1. Mg3Ni2Sr (P6/mmm): PBEsol C33 98.96 GPa, C44 38.89 GPa, Poisson's ratio (Voigt–Reuss–Hill average) 0.262, longitudinal wave velocity of the polycrystalline aggregate 4.938 km s⁻¹, polycrystalline shear wave velocity 2.806 km s⁻¹, Debye temperature from elastic wave velocities 341.4 K
2. Ag4BiSb3Sr2 (C222), arsenic atom occupying an antimony lattice site (4-fold site), 1 in 9: HSE06 (remark: doubtful: it includes the strain energy of another functional's geometry) ΔE_sub 0.19 eV
3. AuCa2Pd (P21/m): SevenNet-0 (machine-learned potential) compression modulus 47 GPa
4. F9MnTi2 (P-3m1), zirconium atom occupying a titanium lattice site, 25% Zr: N12 (remark: doubtful: the moment doesn't fit the electron count, so bands are partly filled on this k-mesh) total magnetization of the cell 10.9 μ_B, largest atomic spin magnetic moment 4.515 μ_B
5. Ag3AlCuTi (Amm2): RPA@r2SCAN energy of mixing ΔE_mix (reference states: TiCu4Al and TiAg4Al, both in space group Cmmm) 33.29 meV/atom
6. L12 Fe3Ni (111), 6.0 Å film: EAM (force field) surface energy per unit area 1.40 J/m²
7. In2Pd (C2/m), tin atom occupying an indium lattice site (11-fold site), 1 in 24: optB88-vdW electronic density of states near the Fermi level (within about 0.4 eV) 0.378 states/eV per atom
8. CaHI, isolated sheet: PBEsol E_vac − E_CBM 2.71 eV
9. AgAlTe2 (I-42d), phosphorus atom occupying an aluminum lattice site, 1 in 8: r2SCAN ΔE_sub 2.95 eV
10. Fe2Ni3PdPt2 (C2/m): HSE06 calculated E_gap 0.00 eV
11. AuTiZn2 (110) (Fm-3m), 8.7 Å film: r2SCAN average nearest-neighbor distance 2.674 Å, slab thickness between the outermost nuclei 7.606 Å, shortest nearest-neighbor distance 2.633 Å
12. SSe3Sn2 (Pmn21), neutral sulfur vacancy defect, 24-atom cell, from the pure elements: rev-vdW-DF2 ΔEf 1.38 eV
13. Ag5Cu2 (R-3m), (11-20) surface, 7.0 Å film: r2SCAN+SOC calculated E_gap 0.00 eV
14. Al5Co2Ni2Pt (P4mm), neutral platinum on the aluminum site (next to 5 Al, 4 Ni and 4 Pt), 40-atom cell: rev-vdW-DF2 electronic density of states near the Fermi level (within about 0.4 eV) 0.489 states/eV per atom
15. CaMg2LaAg4 (R-3m), neutral Mg-on-La antisite, 32-atom cell: PBEsol electronic density of states near the Fermi level (within about 0.4 eV) 0.530 states/eV per atom
16. Sr2Ag3In4Sn (P-4m2), neutral Ag vacancy (5-fold site), 30-atom cell, from the pure elements: r2SCAN ΔEf 0.80 eV
17. Cd2SeTe2Zn (100) (I-4m2), 11.0 Å film: rVV10 ionization potential 5.30 eV
18. Ba3LaS4 (P2/c), neutral barium vacancy defect (site 2 of 3), 32-atom cell, from the pure elements: PET-OMat-S (machine-learned potential) ΔEf 1.74 eV
19. Ta5Co (Cmmm), (010) surface, 19.9 Å film: PBEsol electronic density of states near the Fermi level (within about 0.2 eV) 1.003 states/eV per atom
20. Cd3SSe4Zn2 (R3m): PBEsol (remark: without LO-TO splitting) highest optical phonon frequency at Γ 286 cm⁻¹
21. Co5V4 (110) (I4/mmm), 10.7 Å film: SevenNet-0 (machine-learned potential) surface energy per unit area 2.50 J/m²
22. Au3Ga2Pd3 (10-10) (P-62m), 12.2 Å film: HSE06 electronic density of states near the Fermi level (within about 0.2 eV) 0.299 states/eV per atom
23. FeTa3 (Pm-3n): r2SCAN electronic density of states near the Fermi level (within about 0.4 eV) 0.683 states/eV per atom
24. MgN3Zr2 (Pnma), zinc atom occupying a magnesium lattice site, 1 in 8: LDA (remark: doubtful: it includes the strain energy of another functional's geometry) ΔE_sub 2.21 eV